{"compound": "AlGaF₆", "space_group": "R3̄", "system": "S-for-F substitution", "method": "DFT-HSE06", "remark": "further charges may be stable", "(3+/+) thermodynamic transition level above the valence band edge [eV]": 2.96, "(3+/+) thermodynamic transition level below the conduction band edge [eV]": 5.97, "(+/0) thermodynamic transition level above the valence band edge [eV]": 3.96, "(+/0) thermodynamic transition level below the conduction band edge [eV]": 4.97, "(0/−) thermodynamic transition level above the valence band edge [eV]": 5.99, "(0/−) thermodynamic transition level below the conduction band edge [eV]": 2.93}
{"compound": "Y₃LuO₆", "space_group": "C2", "system": "Zr-for-Y substitution, site 4c at 0.22 0.53 0.47", "method": "DD-RSH-CAM", "(+/0) thermodynamic transition level above the valence band edge [eV]": 6.20, "(+/0) thermodynamic transition level below the conduction band edge [eV]": 0.82, "(0/−) thermodynamic transition level above the valence band edge [eV]": 6.29, "(0/−) thermodynamic transition level below the conduction band edge [eV]": 0.74}